1. MoVB4 (space group P6/mmm): PBEsol (remark: without LO-TO splitting) highest optical phonon frequency at Γ 888 cm-1
2. BaSrHgSb2 (space group Cmc2_1): PBEsol+D3(BJ) (remark: without LO-TO splitting) highest optical phonon frequency at Γ 174 cm-1
3. TiPtAg (space group P4/nmm): PET-MAD-S 1.6 (machine-learned potential) (remark: without LO-TO splitting) highest optical phonon frequency at Γ 248 cm-1
4. PbZn3SeTe3 (space group Pmm2), at the lattice parameters of PbCd3SeTe3: r2SCAN (remark: without LO-TO splitting) highest optical phonon frequency at Γ 144 cm-1
5. V2Sn (space group I4/mmm), biaxially strained by +2% in the (100) plane, cell otherwise fixed: GAM (remark: without LO-TO splitting) highest optical phonon frequency at Γ 291 cm-1
6. RhNiCuSn (space group F-43m): PET-OMat-S (machine-learned potential) (remark: without LO-TO splitting) highest optical phonon frequency at Γ 208 cm-1
7. Ru4Zn3NiP4 (space group P-43m): SevenNet-0 (machine-learned potential) (remark: without LO-TO splitting) highest optical phonon frequency at Γ 343 cm-1
8. Mn3Mg2STe4 (space group R3m): HSE06 (remark: not the ground state; without LO-TO splitting) highest optical phonon frequency at Γ 361 cm-1
9. M'-GdTaO4: HSE06 (remark: without LO-TO splitting) highest optical phonon frequency at Γ 820 cm-1
10. NiAl3 (space group Pmmm): r2SCAN (remark: without LO-TO splitting) highest optical phonon frequency at Γ 396 cm-1
11. In6P3AsSb2 (space group P3m1), uniaxial strain ε = -0.5% along [1-100]: PET-OMat-S (machine-learned potential) (remark: without LO-TO splitting) highest optical phonon frequency at Γ 295 cm-1
12. LaYAgZn (space group P4mm): PBEsol (remark: without LO-TO splitting) highest optical phonon frequency at Γ 139 cm-1
13. NaCeSe2 (space group R-3m): r2SCAN (remark: without LO-TO splitting) highest optical phonon frequency at Γ 182 cm-1
14. SnB2O3Br2 (space group P31m): r2SCAN+rVV10 (remark: without LO-TO splitting) highest optical phonon frequency at Γ 1135 cm-1
15. MnSiO3 (space group R-3): HSE06 (remark: without LO-TO splitting) highest optical phonon frequency at Γ 801 cm-1
16. LaNi2In (space group R-3m): SevenNet-l3i5 (machine-learned potential) (remark: without LO-TO splitting) highest optical phonon frequency at Γ 200 cm-1
17. PbNi2Sn2O7 (space group I4/mmm), on the lattice of BaNi2Sn2O7: HSE06 (remark: without LO-TO splitting) highest optical phonon frequency at Γ 778 cm-1
18. chalcopyrite CuGaSe2 (space group I-42d), +1.5% (110) biaxial strain: PET-OMat-S+D3(BJ) (machine-learned potential) (remark: without LO-TO splitting) highest optical phonon frequency at Γ 239 cm-1 [experiment: unstrained CuGaSe2 (chalcopyrite, I-42d): highest zone-centre phonon = 273 cm⁻¹ (single crystal, E mode, Raman)]
19. NaCaLuH6 (space group P-6): HSE06 (remark: without LO-TO splitting) highest optical phonon frequency at Γ 1241 cm-1
20. InAlPAs (space group P-4m2): PET-OMAD-S (machine-learned potential) (remark: without LO-TO splitting) highest optical phonon frequency at Γ 403 cm-1
21. TaMnIrNi (space group Pmmm): r2SCAN (remark: without LO-TO splitting) highest optical phonon frequency at Γ 270 cm-1
22. BaAu2Ga2 (space group I4/mmm): r2SCAN (remark: without LO-TO splitting) highest optical phonon frequency at Γ 162 cm-1
23. In2BNP2 (space group Cm): HSE06 (remark: without LO-TO splitting) highest optical phonon frequency at Γ 943 cm-1
24. Mg3Zn5S5Se3 (space group P3m1): PBEsol (remark: without LO-TO splitting) highest optical phonon frequency at Γ 406 cm-1